the gas-phase reaction SeH(tBu) → SeH2 + Me2C=CH2 was studied in ωB97M(2)//PBE0-D3(BJ) (remark: not checked against measurements), where its heat of reaction at 298 K (ΔH, negative if exothermic) equals 81.1 kJ/mol.

Within transition-state theory with Eckart tunneling on PBE0-D3(BJ)//ωB97X-D3(BJ), the gas-phase protolysis WOCl4 + (CH3)2NNH2 → WO(CH3N(CH3)NH)Cl3 + HCl (remark: the same calculation in ωB97M-V missed its lab check on rates; overstated, as the saddle lies below the reactants) is found to have a log10 rate constant (cm3 molecule-1 s-1, 100 °C, high-P limit) of -12.0, a log10 rate constant (cm3 molecule-1 s-1, 200 °C, high-P limit) of -12.7, a log10 rate constant (cm3 molecule-1 s-1, 300 °C, high-P limit) of -13.2 and a log10 rate constant (cm3 molecule-1 s-1, 400 °C, high-P limit) of -13.5.

the second intermediate in the aqueous oxidation of the Ge-Si bond of Ge(SiH3)(OH)2-SiH3 (a cluster model of SiGe) by HO2⁻ (1 further explicit water, etchant at 1 mol/L, multistep oxidation; at this point: with the bond broken and nothing in its place) was studied in ωB97M-V/SMD//B3LYP-D4, where its intrinsic atomic orbital partial charge on the central germanium atom equals 0.36 e and its intrinsic atomic orbital (IAO) charge of the departing silicon equals 1.02 e.

the reaction Rh(cod)* → Rh(cyclo[CH2CH2CHCHCH2CHCHCH])* + H* on Rh(111) precovered with 4.0 N per nm² (1.01 nm² cell, cod: 1,5-cyclooctadiene) was studied in harmonic transition-state theory on RPBE//rev-vdW-DF2 (remark: the barrier may be too low, as DFT didn't follow the whole path), where its log10 k_fwd (s⁻¹) at 200 °C equals 0.6, its log10 k_fwd (s⁻¹) at 300 °C equals 2.8, its log10 k_fwd (s⁻¹) at 400 °C equals 4.4 and its log10 of the backward rate constant in site⁻¹ s⁻¹ at 300 °C and unit coverages equals 8.1.

Within transition-state theory on rev-vdW-DF2//r2SCAN+rVV10, the etch step H2O2(g) → H2O (near the surface, with no covalent bond to it) + O (on a further Si and a further H), with the surface's Si-H parted (the first reaction of H2O2 near the Si-Si back bond of (*Si)Si(OH)3; once the site has reacted with 2 H2O) on H-Si(111) surface with each top Si atom singly terminated (supercell cross-section 1.15 nm²) (remark: r2SCAN+rVV10 missed its lab check on barriers; another bond may react more easily) is found to have a log₁₀[r(1 Torr, 25 °C)/s⁻¹] for reaction from the gas phase (r per free site) of 2.1, a log₁₀[r(1 Torr, 250 °C)/s⁻¹] for reaction from the gas phase (r per free site) of 1.6, a log₁₀[r(1 Torr, 600 °C)/s⁻¹] for reaction from the gas phase (r per free site) of 1.5, a log10 of the rate constant in s⁻¹ for reaction from the adsorbed state at 25 °C of 4.5, a log10 of the rate constant in s⁻¹ for reaction from the adsorbed state at 250 °C of 7.7 and a log10 of the rate constant in s⁻¹ for reaction from the adsorbed state at 600 °C of 9.5.

Zn-doped polar orthorhombic ZrO₂ (Pca2₁) with Zn on 9.38% of cation sites and charge-compensating vacancies on 4.69% of O sites (0 GPa, Zr₂₉Zn₃O₆₁ quasirandom supercell, single configuration) was studied in HSE06 (remark: not checked against measurements), where its calculated bandgap (counting any defect levels) equals 5.15 eV.

Within ωB97X-D3(BJ), the transition state of the gas-phase ligand exchange MoO2(acac)2 + AlH3 → MoH(O)2(acac) + AlH2(acac) (singlet path; acac: acetylacetonate) is found to have an absolute frequency of the imaginary mode of 222 1/cm, a Mo–Al distance for the extra bond between the two reactants of 2.82 Å, a Mayer bond index of the additional Mo–Al bond joining the two reactants of 0.24, an O–Al distance for the extra bond between the two reactants of 1.76 Å, a Mayer bond index of the additional O–Al bond joining the two reactants of 0.89 and a net Hirshfeld charge on the first reactant moiety of 0.02 e.

HCOOH* → COOH* + H* on Ir(111) already carrying 11.6 × 10¹⁴ F adatoms/cm² (cell cross-section 1.03 nm^2) was studied in rev-vdW-DF2 (remark: not checked against measurements), where its reaction energy with each species adsorbed separately equals -0.28 eV.

Within r2SCAN+rVV10, the etch step *Ta + *OH + HF(g) → *Ta-F + H2O(g) (HF turning OH into H2O) on amorphous Ta₂O₅ slab terminated with OH at an areal density of 4.7 nm⁻² (at a site with one Ta that starts bonded to O at 1.88, O at 1.93, O at 1.98, O at 2.01, O at 2.02 and O at 2.14 Å, 1.27 nm² cell) (remark: one patch of a glass that a learned potential made; the surface is metastable, as it has a lower form) is found to have a vacuum-aligned HOMO level of the starting slab of -6.64 eV, an E_LUMO (slab, before reaction, vs. vacuum) of -2.91 eV, an E_HOMO − E_vac of the slab (after the step, any gaseous product desorbed) of -6.95 eV and a vacuum-referenced energy of the slab's lowest unoccupied state after reaction and desorption of any volatile product of -3.27 eV.

Within PBEsol on HSE06 geometries, an O vacancy with added F (charge -1; 3.8 Å into the amorphous SiO2 from the interface; nearest its centre are Si at 0.6 Å, O at 1.4 Å and O at 1.5 Å) in a stack of SiO₂ on the (001) surface of Si₀.₇₅Ge₀.₂₅ constrained in plane to the silicon lattice (remark: atoms' shifts narrowly missed their lab check; one small model of the interface; the alloy is an ordered stand-in) is found to have a defect-induced initial-state ΔEB(Si 2p) for one atom at a distance of 3.1 Å from the defect center of -1.68 eV, a defect-induced initial-state ΔEB(O 1s) for one atom at a distance of 3.2 Å from the defect center of -0.05 eV, a defect-induced initial-state ΔEB(O 1s) for one atom at a distance of 3.4 Å from the defect center of -0.74 eV, a defect-induced O 1s XPS binding energy shift in the initial-state approximation for the one atom of the lower-valued of 2 types located 3.7 Å from the center of the defect of -0.22 eV, a change in O 1s binding energy on introducing the defect (initial-state model, single atom, higher in value of 2 kinds of site 3.7 Å from the defect centre) of -0.14 eV and a defect-induced initial-state ΔEB(O 1s) for one atom at a distance of 4.2 Å from the defect center of -0.24 eV.

Interstitial H next to interstitial N in wurtzite AlN (space group P63mc) (charge -2, atom: N with 1 N at 1.55 Å and 3 Al at 1.79 to 1.89 Å, part of the defect) was studied in PBEsol ΔSCF on r2SCAN geometries (remark: such values missed their lab check), where its binding-energy shift of the N 1s photoemission peak from its position in the defect-free material equals -1.36 eV.

an adsorbed rhodium cluster of 5 atoms on clean α-Al₂O₃(0001) (lowest-energy isomer identified, without surface reaction) was studied in r2SCAN+rVV10 (remark: this method missed its lab check; the flat form isn't level), where its binding energy per atom relative to isolated adatoms (positive = bound) equals 1.54 eV, its E_detach (one atom to an isolated adatom) equals 2.14 eV, its energy per atom relative to the bulk metal equals 2.14 eV, its E_bind per atom, free-atom reference (positive = stable) equals 3.65 eV and its binding energy relative to separate adsorbed clusters of 3 and 2 atoms (positive if bound) equals 3.15 eV.

Within rev-vdW-DF2//r2SCAN+rVV10, the reaction GeH4 → GeH3* + H* (with the H going to the surface's N, opening one of the surface's Si-N bonds) on a-Si₃N₄ surface bearing 4.3 NH₂ groups and 4.3 NH groups per nm² (simulation cell cross-section 1.16 nm²) (remark: not checked against measurements; its edge-sharing tetrahedra may be unusually reactive; one patch of a glass that a learned potential made; the slab has a lower form) is found to have a reaction energy to the adsorbed products, relative to the separated reactants of -0.01 eV.

Within r²SCAN, GaN (space group P63mc) doped with 2.7×10²¹ cm⁻³ Be (6.25% of the Ga sublattice) (non-SOC calculation, ordered array of neutral impurities, host at its undoped r2SCAN lattice constants) (remark: the same calculation in HSE06 missed its lab check) is found to have an increase in the optical gap ΔEg,opt (undoped host, rigid bands, equal hole density) of 0.492 eV, a plasma effective mass of holes (undoped host, rigid bands, same carrier density) of 1.44 mₑ and a bare plasma frequency ωp of the pristine host under rigid-band p-type doping to the same carrier density of 1.62 eV.

Within r2SCAN+rVV10, hydroxylated wurtzite ZnO(0001), with 5.6 bridging OH per nm², after adsorbing 3.7 HF per nm² (1.08 nm² cell) (remark: a rebuilt layer, which a real surface needn't reach; the polar slab has an unscreened field) is found to have an average Bader charge, before surface modification, on surface O atoms that receive 1 added H of -1.25 e, an avg. Bader partial charge, surface O carrying 1 added H, after modification of -1.26 e, a mean interatomic distance, prior to modification, along the O–Zn back bonds that stay intact, for surface O binding 1 added H of 2.144 Å and a mean interatomic distance along intact O–Zn back bonds in the modified surface, for surface O binding 1 added H of 2.024 Å.

the gas-phase reaction Al(iPr-amd)(CH3)2 → Al(CH3)3 + CH3CH(CH3)NCNCH(CH3)CH3 (iPr-amd: N,N'-diisopropylacetamidinate) was studied in ωB97M-V//PBE0-D3(BJ) (remark: not checked against measurements), where its ΔH_rxn at 298 K equals 270.4 kJ/mol.

Within DD-r2SCAN, a substitutional F dopant (F(C)) in cubic diamond (C) (μ_tot(q = 0) = 1 μB, μ_tot(q = -1) = 2 μB) (remark: may be a broken-symmetry spin state) is found to have an acceptor level (0/-1) above Ev of 3.79 eV and an acceptor level (0/-1) below Ec of 1.80 eV.

the gas-phase ion-pair formation e⁻ + n-C4F9 → CF3CF2CF2CF⁺ (rearranged) + F⁻ + e⁻ (parent molecule: nonafluorobutyl radical) was studied in B2GP-PLYP-D3(BJ)//ωB97X-D3(BJ) (remark: not checked against measurements), where its 0 K thermochemical limit for the reaction equals 10.81 eV.

Within PBE0-D3(BJ)//ωB97X-D3(BJ), the gas-phase dissociative electron attachment e⁻ + SiMe2(nBu) → SiMe2⁻ + nBu (remark: not checked against measurements) is found to have a 0 K thermochemical limit for the reaction of 2.11 eV.

Interstitial Fe in 4H-SiC (space group P63mc) (net spin 0 μB at charge +2 and 1 μB at charge +1, in a metastable form at charge +1) was studied in DD-r2SCAN (remark: a lower electronic state was found; such barriers missed their lab check, and real ones can be far lower), where its Marcus activation energy for electron capture by the defect in charge state +2 equals 1.84 eV, its classical barrier for hole capture at charge state +1 (configuration-coordinate diagram) equals 0.43 eV and its non-radiative hole-capture barrier by Marcus theory, starting from charge state +1 equals 0.47 eV.

gaseous PbF2 (name: lead difluoride) was studied in ωB97X-D3(BJ), where its harmonic vibrational frequency of mode 1 of 3 (ascending order) equals 165 1/cm, its harmonic vibrational frequency of mode 2 of 3 (ascending order) equals 530 1/cm and its harmonic vibrational frequency of mode 3 of 3 (ascending order) equals 553 1/cm.

Within ωB97M-V//PBE0-D3(BJ), the gas-phase reaction Co(iPr-amd)2 + NH3 → Co(NH2)(iPr-amd) + HiPr-amd (iPr-amd: N,N'-diisopropylacetamidinato) (remark: not checked against measurements) is found to have a heat of reaction at 298 K (ΔH, negative if exothermic) of 99.9 kJ/mol, a ΔrG (298 K, 1 bar) of 83 kJ/mol, a ΔrG (500 K, 1 bar) of 68 kJ/mol and a ΔrG (700 K, 1 bar) of 53 kJ/mol.

Within r²SCAN, N_O in amorphous In-Ga-Zn-O (In:Ga:Zn = 1:1:4) (at an O site with original bond lengths of 1.87, 1.92 and 1.93 Å (Zn–O) and 2.24 Å (In–O)) (remark: a learned potential made the glass; not checked against measurements, and a related check on crystals missed; the RPA puts such levels lower in energy; one site in one model; in a larger cell the conduction band may take its electrons) is found to have a transition level (+1/-1) below Ec of 0.46 eV.

K diffusing interstitially in zincblende SiGe (an ordered alloy, path: the lowest for long-range travel, charge +1) was studied in r²SCAN (remark: a rival form or path lies close; not checked against measurements), where its volume of migration, defined as +∂Em/∂p equals 3.5 Å3, its dE_m/dε for in-plane biaxial strain, (001) plane (ε > 0 in tension) equals -24 meV/%, its (∂Em/∂ε)_min over orientations, uniaxial stress along [110], tension positive equals -81 meV/% and its maximum strain derivative of the migration barrier over orientations, uniaxial stress along [110] (tensile strain positive) equals 58 meV/%.